1. the gas-phase dissociative electron attachment e⁻ + SiH3F → SiH3 + F⁻: CCSD(T)//ωB97X-D3(BJ) (remark: not checked against measurements) thermochemical threshold energy at 0 K 3.10 eV